First-principles data

compound; case; theory; remark; result
a 4-atom Cu cluster on TiN(111), with a full layer of O in the places of the next N; lowest form found, unreacted with the surface; RPBE; "the same calculation in r2SCAN+rVV10 missed its lab check; an idealized termination"; "Eb/n relative to isolated adatoms (positive = attractive) 0.78 eV; ΔE for detaching one adatom to infinite separation on the surface 0.89 eV; energy per atom above the bulk-metal reference 1.18 eV; per-atom atomization energy of the supported cluster, to free atoms and the bare surface 1.86 eV; fragmentation energy into adsorbed clusters of 2 and 2 atoms 2.01 eV"
6-atom Pt cluster on CH₃-covered Si(111) with full coverage of one CH₃ on each top-layer Si atom; lowest form found, unreacted with the surface; r2SCAN+rVV10; "this method missed its lab check; a larger cell may hold a lower, longer shape; includes a reaction with the surface; rests on an intact structure that is metastable against reacting with the surface"; "Eb/n relative to isolated adatoms (positive = attractive) -0.55 eV; ΔE for detaching one adatom to infinite separation on the surface 0.23 eV"